With PBEsol ΔSCF on r2SCAN+rVV10 geometries, we obtain for a surface Zr atom (bonded to 5 O, and to 2 F of the adsorbate; 0.7 Å below the adsorbate-free surface's top heavy atom; one of 2 alike) beside reacted F2 (split into 2 × F (on Zr)) on bare (-111) surface of monoclinic ZrO2 (θ = 0.75 nm⁻²) (remark: its lab check passed, but had no case like this; other products may be lower; less sure for a transition metal in a compound) a ΔBE(Zr 3d5/2) vs. the substrate peak of 0.53 eV.